| compound | system | theory | remark | result |
|---|---|---|---|---|
| a-InZnO (In:Zn = 1:3) | Zn atom (bonded to 4 O; 3.00 Å from the defect) at interstitial H (charge -1; as H on metal; nearest metals Zn at 1.6 Å, Zn at 1.9 Å, In at 2.7 Å, Zn at 2.9 Å and Zn at 2.9 Å) | r2SCAN | such values missed their lab check; a learned potential made the glass; usually not the lowest form at this charge; includes a lasting rearrangement of the glass | C_Q (e²qQ/h) of ⁶⁷Zn -13.9 MHz; EFG asymmetry parameter η 0.55 |
| the reaction Al(Me-amd)(C2H5)* → Al(C2H5)* + Me-amd* on Al/Sc-terminated Al3Sc(111) | Me-amd: N,N'-dimethylacetamidinate | r2SCAN+rVV10//rev-vdW-DF2 | the same calculation in rev-vdW-DF2 missed its lab check; DFT didn't follow the whole path | E_TS − E_IS, with the adsorbed reactant as initial state 0.39 eV |
| amorphous Ga-Zn oxide (Ga:Zn = 5:1) | H atom (neighbours Ga at 1.61 Å (which has 4 O), Ga at 1.98 Å (4 O); nearest O at 2.44 and 2.60 Å) at an O vacancy holding one H (charge +1; as H on metal; the missing O was bonded to 3 Ga; nearest metals Ga at 1.8 Å, Ga at 2.2 Å, Ga at 2.4 Å, Ga at 3.3 Å and Ga at 3.5 Å) | LAK on r2SCAN geometries | such values missed their lab check, which had only other elements; a learned potential made the glass | C_Q (e²qQ/h) of ²H 0.063 MHz; EFG asymmetry parameter η 0.38 |
| chlorinated (-111) surface of monoclinic HfO2 with terminal and bridging Cl coverages of 2.3 and 6.9 nm⁻², respectively | butanethiol adsorbed, in-plane cell area 1.31 nm², pressure of the gas 10 Pa | transition-state theory on optB88-vdW//r2SCAN+rVV10 | not checked against measurements; includes the strain of a crowded layer | log10 θ_eq of the intact molecule at 250 °C, neglecting reactions -7.4 |
| *Ru(CO)2 → *Ru(CO) + *CO on the Al-terminated (100) facet of RuAl | - | rev-vdW-DF2 | this method missed its lab check | E_TS − E_IS, with the adsorbed reactant as initial state 2.00 eV |
| gaseous MoOCl(OEt) | name: chloro(ethoxo)oxomolybdenum | ωB97M-V//ωB97X-D3(BJ) | - | Mo-centred 4d character of the orbital holding the additional electron in the structurally relaxed anion 70 %; Mo-centred 5s character of the orbital holding the additional electron in the structurally relaxed anion 24 %; rms radius of the anion orbital holding the extra electron after geometry relaxation 1.6 angstrom |
| Zr_W in a-WN | averaged over sites | RPBE on r2SCAN geometries | not checked against measurements; a learned potential made the glass | energy of substitution with Zr and W chemical potentials taken from the bulk elements -2.50 eV |
| atomic F on the Al(111) surface | 2.0 F atoms/nm², most stable site | rev-vdW-DF2 | has an imaginary mode, so a lower structure may lie near | imaginary vibrational frequency of F in the fixed host (lowest of three modes) 119 cm⁻¹; imaginary vibrational frequency of F in the fixed host (middle of three modes) 77 cm⁻¹; highest of three vibrational eigenfrequencies with only the F atom free to move 560 cm⁻¹ |